DFT results

| Compound | Space group | Theory | Computed gap between filled and empty levels [eV] |
|---|---|---|---|
| In3GaTe3S | Cm | TM | 0.000 |